First-principles data

diffusion of carbon along the Σ3 (112)[1-10] symmetrical tilt grain boundary in face-centered cubic copper | RPBE (remark: the same calculation in r2SCAN missed its lab check) | barrier to interstitial diffusion of C along [1-10] 0.48 eV | barrier to interstitial diffusion of C along [11-1] 1.19 eV
C diffusion along the Σ11 [1-10] symmetric tilt boundary with a (113) boundary plane in fcc Au | PBEsol (remark: the same calculation in r2SCAN missed its lab check) | barrier to interstitial diffusion of C along [1-10] 0.73 eV | barrier to interstitial diffusion of C along [33-2] 0.88 eV